{"compound": "MAX-phase Ti2GaN", "method": "r2SCAN", "formation enthalpy [eV/atom]": -1.27}
{"compound": "PbYTaO6", "space_group": "No. 13", "method": "r2SCAN", "formation enthalpy [eV/atom]": -2.68}
{"compound": "Ta2WN", "space_group": "No. 12", "method": "r2SCAN", "formation enthalpy [eV/atom]": -0.44}
{"compound": "TiRh4Al", "space_group": "I4/mmm", "method": "r2SCAN", "formation enthalpy [eV/atom]": -0.79}
{"compound": "La3Ta2N6", "space_group": "No. 139", "method": "r2SCAN", "formation enthalpy [eV/atom]": -1.64}
{"compound": "HfTa5Ni6Al6", "space_group": "No. 8", "method": "r2SCAN", "formation enthalpy [eV/atom]": -0.49}
{"compound": "Sc5Cu2Bi", "space_group": "P4/mmm", "method": "r2SCAN", "formation enthalpy [eV/atom]": -0.32}
{"compound": "Hf3Nb2AlSn3", "space_group": "No. 193", "method": "r2SCAN", "formation enthalpy [eV/atom]": -0.42}
{"compound": "HfMoNiB2", "space_group": "No. 44", "method": "r2SCAN", "formation enthalpy [eV/atom]": -0.62}
{"compound": "FeCoB", "space_group": "I41/amd", "method": "r2SCAN", "formation enthalpy [eV/atom]": -0.15}
{"compound": "Ta4CN", "space_group": "No. 12", "method": "r2SCAN+rVV10", "formation enthalpy [eV/atom]": -0.86}
{"compound": "V2ReC", "space_group": "No. 194", "method": "r2SCAN", "formation enthalpy [eV/atom]": -0.40}
{"compound": "Zr4Ta5Os2Al", "space_group": "Amm2", "method": "r2SCAN", "formation enthalpy [eV/atom]": -0.36}
{"compound": "BeGeN2", "space_group": "No. 156", "method": "r2SCAN+rVV10", "formation enthalpy [eV/atom]": -0.47}
{"compound": "Cu2Mg9S10", "space_group": "No. 164", "method": "PBEsol", "formation enthalpy [eV/atom]": -1.26}
{"compound": "Cu2Mg7S8", "space_group": "No. 164", "method": "PBEsol", "formation enthalpy [eV/atom]": -1.22}
{"compound": "inverse spinel Mg2SnO4", "space_group": "No. 74", "method": "r2SCAN", "formation enthalpy [eV/atom]": -2.50}
{"compound": "Hf3Zr3BeGe2", "space_group": "No. 189", "method": "r2SCAN", "formation enthalpy [eV/atom]": -0.55}
{"compound": "D022 NbAl3", "method": "r2SCAN", "formation enthalpy [eV/atom]": -0.48}
{"compound": "Nb3MoB8", "space_group": "No. 191", "method": "r2SCAN", "formation enthalpy [eV/atom]": -0.63}
{"compound": "Cu2Mg11S12", "space_group": "No. 166", "method": "r2SCAN", "formation enthalpy [eV/atom]": -1.49}
{"compound": "TiRhAs", "space_group": "Pnma", "method": "r2SCAN", "formation enthalpy [eV/atom]": -0.96}
{"compound": "K3Mo4O12", "space_group": "No. 229", "method": "r2SCAN", "formation enthalpy [eV/atom]": -2.20}
{"compound": "TiNbB2", "space_group": "No. 38", "method": "r2SCAN", "formation enthalpy [eV/atom]": -0.88}
{"compound": "Be2GeO4", "space_group": "I-42d", "method": "PBEsol", "formation enthalpy [eV/atom]": -2.29}
{"compound": "B2 NiAl", "space_group": "Pm-3m", "method": "r2SCAN", "formation enthalpy [eV/atom]": -0.68, "lab value": "formation enthalpy = -117.6 kJ/mol (298 K, solid alloy from solid Ni and Al)"}
{"compound": "Sc3GaO", "space_group": "No. 221", "method": "r2SCAN", "formation enthalpy [eV/atom]": -1.64}
{"compound": "KPaN2", "space_group": "No. 166", "method": "r2SCAN", "formation enthalpy [eV/atom]": -1.42}
{"compound": "HfNiSi", "space_group": "Pnma", "method": "r2SCAN", "formation enthalpy [eV/atom]": -0.91}
{"compound": "BeZnGe2As4", "space_group": "No. 82", "method": "r2SCAN", "formation enthalpy [eV/atom]": -0.23}
{"compound": "HfTiFe2Sb2", "space_group": "No. 115", "method": "r2SCAN", "formation enthalpy [eV/atom]": -0.34}
{"compound": "HfZrSi", "space_group": "No. 69", "method": "r2SCAN", "formation enthalpy [eV/atom]": -0.81}